DFT results

With r²SCAN+rVV10, we obtain for the reaction O-[C3H9Si]* + RuCpEt(CO)2 → O-Ru(C5H5)(CO)2* + [C3H9Si]Et (RuCpEt(CO)2 = dicarbonyl(cyclopentadienyl)(ethyl)ruthenium) at a full inhibitor layer of (dimethylamino)trimethylsilane (bound by SiMe3(NMe2) + H* → SiC3H9* + C2H7N; 2.8 per nm²) on non-crystalline SiO2 with 4.1 surface OH groups per square nanometer (slab cell with a surface area of 1.45 nm²) (remark: not checked against measurements; from a constrained structure, not a true saddle; one patch of a glass that a learned potential made; the slab has a lower form) a transition-state energy (relative to the separated reactants) of 3.30 eV and an activation barrier (from the adsorbed state) of 3.90 eV. Calculations on the reaction N-[C2H6ClSi]* + Hf(NMe2)4 → N-Hf(NMe2)3* + [C2H6ClSi]NMe2 (Hf(NMe2)4 = tetrakis(dimethylamido)hafnium) at a full inhibitor layer of dichlorodimethylsilane (bound by SiMe2Cl2 + H* → SiC2H6Cl* + HCl; 2.6 per nm²) on amorphous Si3N4 with 4.3×10¹⁴ cm⁻² NH2 and 4.3×10¹⁴ cm⁻² NH (slab cell with a surface area of 1.16 nm²) with HSE06-D3(BJ)//r²SCAN+rVV10 (remark: not checked against measurements; from a constrained structure, not a true saddle; its edge-sharing tetrahedra may be unusually reactive; one patch of a glass that a learned potential made; the slab has a lower form) yield a transition-state energy (relative to the separated reactants) of 4.10 eV and an activation barrier (from the adsorbed state) of 4.93 eV.